Computed values

PBEsol on HSE06 geometries predicts that La_Al-Si_Al in alpha-aluminium oxide [No. 167] (charge 0, spin 1/2, about C1 symmetry) (remark: this charge is never the stable one) has a total net spin on aluminum atoms of 0.04 electrons, a total net spin on lanthanum atoms of 0.05 electrons, a total net spin on oxygen atoms of 0.45 electrons and a total net spin on silicon atoms of 0.46 electrons.